DFT results

- the aqueous cleavage of the Si-O bond of Si(CH3)(OH)2-OSi(OH)3 (a cluster model of a low-k organosilicate) by HF2⁻ with NH4⁺, 3 further explicit waters, etchant at 1 mol/L, its parts already together, associative path: ωB97M-V/SMD//B3LYP-D4 (remark: this method missed its lab check; the change with temperature is unreliable) activation free energy at 80 °C (largest rise from the reactants or any earlier minimum) 68.9 kJ/mol, log10 of the per-bond transition state theory rate in s⁻¹ at 80 °C with 1 M preformed etchant complex 2.7
- aqueous etch step in which HF2⁻ breaks the Si-O bond of the Ti-silicate cluster Si(OH)3-OTi(OH)3, with 3 extra explicit water molecules and 1 M etchant, via an associative route: ωB97M-V/SMD//B3LYP-D4 (remark: this method missed its lab check; the change with temperature is unreliable; the metal has fewer neighbors than in many solids, so may react far more easily than its film; the metal may hold too few waters; forms with a further bridge, which can be much lower, were left out) activation free energy at 80 °C (largest rise from the reactants or any earlier minimum) 35.6 kJ/mol, log10 of the Eyring rate constant per bond (s⁻¹) at 80 °C and 1 M etchant 7.6